Calculated properties

Within HSE06-D3(BJ)//r2SCAN+rVV10, RuO4 adsorbed on a full inhibitor layer of octylphosphonic acid (bound by OctPO3H2 + NH2* → PC8H18O3* + NH3; 4.3 per nm²), less one molecule per cell, on non-crystalline Si3N4 with 4.3 surface NH2 and 4.3 surface NH per square nanometer (surface cell area 1.16 nm²) (remark: not checked against measurements; one patch of a glass that a learned potential made; the reference layer relaxed to a lower form; the slab has a lower form) is found to have a ΔE_ads for the molecularly adsorbed state (negative = stable) of -0.37 eV.